Calculated properties

compound; case; method; remark; defect transition level (+2/0) above E_V of SnO [eV]; CTL (+2/0) depth below the SnO CBM [eV]; defect level (+2/0) above E_V of a-Al2O3 [eV]; energy from the +2/0 transition level up to the amorphous Al2O3 CBM [eV]
V_O defect in the vicinity of the interface between a-Al2O3 and the (001) surface of SnO; layer: amorphous Al2O3, distance from interface 2: 2.6 Å, bonded atoms: 3 Al; HSE06+D3(BJ); "one site in one model; a lower structure may be missing; this method missed its lab check"; 0.12; 0.12; 3.49; 1.95